Calculations on YMg2Cu2 (P21/m) with r2SCAN yield a colour CIELAB (L*) of 82, a colour CIELAB (a*) of 1, a colour CIELAB (b*) of 4 and a colour CIELAB (C*) of 5.

Calculations on Al₂Pd₃Sr (Cmcm, #63) with r2SCAN yield a colour CIELAB (L*) of 83, a colour CIELAB (a*) of 1, a colour CIELAB (b*) of 11 and a colour CIELAB (C*) of 11.

With r2SCAN, we obtain for In₅Pt₂Zr₄ (P2/m, #10) a colour CIELAB (L*) of 79, a colour CIELAB (a*) of 0.00, a colour CIELAB (b*) of 2 and a colour CIELAB (C*) of 2.

Calculations on PtPdNb₆ (I4/mmm, #139) with r2SCAN yield a colour CIELAB (L*) of 85, a colour CIELAB (a*) of -3, a colour CIELAB (b*) of 6 and a colour CIELAB (C*) of 6.

Calculations on MgSc₂GeC (P4/mmm, #123) with r2SCAN yield a colour CIELAB (L*) of 75, a colour CIELAB (a*) of -1, a colour CIELAB (b*) of -1 and a colour CIELAB (C*) of 1.

Calculations on PdCu4Zn4 (I4/mmm) with r2SCAN yield a colour CIELAB (L*) of 87, a colour CIELAB (a*) of 8, a colour CIELAB (b*) of 22 and a colour CIELAB (C*) of 24.

With r2SCAN, we obtain for BiIn₂Pd₂ (P4/mbm, #127) a colour CIELAB (L*) of 88, a colour CIELAB (a*) of -3, a colour CIELAB (b*) of 5 and a colour CIELAB (C*) of 5.

With r2SCAN, we obtain for Sr3CaCu (Pm-3m) a colour CIELAB (L*) of 87, a colour CIELAB (a*) of -3, a colour CIELAB (b*) of 15 and a colour CIELAB (C*) of 15.

Calculations on V₂AsN (P6₃/mmc, #194) with r2SCAN yield a colour CIELAB (L*) of 81, a colour CIELAB (a*) of -3, a colour CIELAB (b*) of 6 and a colour CIELAB (C*) of 7.

With r2SCAN, we obtain for Al₃Zn₃Ba (P2₁/m, #11) a colour CIELAB (L*) of 85, a colour CIELAB (a*) of 0.00, a colour CIELAB (b*) of -1 and a colour CIELAB (C*) of 1.

Calculations on CaPd5Au6 (Cmmm) with r2SCAN yield a colour CIELAB (L*) of 77, a colour CIELAB (a*) of 3, a colour CIELAB (b*) of 0.00 and a colour CIELAB (C*) of 3.

With r2SCAN, we obtain for Pt₅YSb (P4/mmm, #123) a colour CIELAB (L*) of 85, a colour CIELAB (a*) of -3, a colour CIELAB (b*) of 4 and a colour CIELAB (C*) of 5.

Calculations on PdCu₂Ge (Fmmm, #69) with r2SCAN yield a colour CIELAB (L*) of 81, a colour CIELAB (a*) of 2, a colour CIELAB (b*) of 11 and a colour CIELAB (C*) of 11.

With r2SCAN, we obtain for Al₂Cu₃La (Cmcm, #63) a colour CIELAB (L*) of 79, a colour CIELAB (a*) of -2, a colour CIELAB (b*) of 0.00 and a colour CIELAB (C*) of 2.

With r2SCAN, we obtain for YPt2Si2 (P4/nmm) a colour CIELAB (L*) of 71, a colour CIELAB (a*) of 0.00, a colour CIELAB (b*) of 6 and a colour CIELAB (C*) of 6.

Calculations on PdNi₅S₈ (F4̄3m, #216) with r2SCAN yield a colour CIELAB (L*) of 78, a colour CIELAB (a*) of 4, a colour CIELAB (b*) of 10 and a colour CIELAB (C*) of 11.